r2SCAN run on low-density non-crystalline InGaZnO4 (mass density 5.24 g/cm³), O atom (bonded to 2 In and 2 Zn; 2.57 Å from the defect) at interstitial H (charge +1; as a hydroxyl; nearest metals Ga at 2.3 Å, Zn at 2.5 Å, In at 2.6 Å, Ga at 2.8 Å and Zn at 3.4 Å) (remark: such values missed their lab check; a learned potential made the glass; includes a lasting rearrangement of the glass) finished: quadrupole coupling C_Q of ¹⁷O = -2.45 MHz, field-gradient asymmetry η = 0.68